DFT results

Task: estimate the DFT (r2SCAN) result for the (112) surface of orthorhombic RhHfGe (space group #62).
Answer: surface energy 1.8 J/m2

Task: estimate the r2SCAN+rVV10 result for rhombohedral Y₃N₂ (space group #166) (remark: the magnetic order is undecided).
Answer: net moment 0.0 μB/atom

Q: What does DFT (r2SCAN) give for the (121) surface of orthorhombic antiperovskite Ba₃SiO (remark: perhaps lowered by a distortion)?
A: The surface energy is 0.5 J/m2.

Q: What does DFT (r2SCAN) give for orthorhombic GaNb₃N (space group #63)?
A: The density is 8.29 g/cm³, the energy above competing phases is 7 meV/atom, the cohesive energy is 6.18 eV/atom and the states at Fermi level is 0.45 per eV per atom.

Q: What does DFT (r2SCAN) give for ZrTi2O6 (space group P42/mnm)?
A: The energy of formation is -3.4 eV/atom.

Task: estimate the a fit to the RPA's screening (on r2SCAN's bands) result for CaMg2Bi2 (space group P-3m1).
Answer: inverse range of the screening 1.11 Å⁻¹

Task: estimate the HSEsol result for Ag16In8Al8OSe31 (space group P1).
Answer: calculated band gap with spin-orbit coupling 1.41 eV, density 5.48 g/cm³ and energy above competing phases 39 meV/atom

Task: estimate the DFT (r2SCAN) result for the (110) surface of tetragonal Al₄Fe₈Tb (space group #139).
Answer: surface energy 2.0 J/m2

Q: What does DFT (r2SCAN) give for a neutral indium monovacancy in rhombohedral InCdAsS (space group #160)?
A: The change of the net moment by a vacancy is 0.00 μB.

Q: What does hybrid DFT (HSE06) give for monoclinic ordered ZnGe₀.₅Si₀.₅N₂ (space group #4)?
A: The calculated least direct gap is 4.13 eV.

Task: estimate the r2SCAN+rVV10 result for rhombohedral Sn₂SrP₂ (space group #166).
Answer: density 4.98 g/cm³, energy above competing phases -26 meV/atom and cohesive energy 3.80 eV/atom

Q: What does DFT (r2SCAN) give for rhombohedral Cu₂MgBa₂ (space group #166)?
A: The density is 4.11 g/cm³, the cohesive energy is 2.73 eV/atom and the states at Fermi level is 0.82 per eV per atom.

Q: What does DFT (r2SCAN) give for the (202̄3) surface of hexagonal CuLaSi (space group #194)?
A: The surface energy is 1.2 J/m2.

Task: estimate the r2SCAN+rVV10 result for cubic Sr₄GeAs₄ (space group #218).
Answer: volume 29 Å³/atom

Q: What does DFT (r2SCAN) give for CoPt2 (space group I4/mmm)?
A: The volume is 14 Å³/atom.

Q: What does DFT (r2SCAN) give for the (0001) surface of Ni₆Nb₇ mu phase (remark: on the Nb side of (0001), with the saddle 0.56 eV below the gas)?
A: The barrier to splitting gaseous H2O in r2SCAN is 0.00 eV.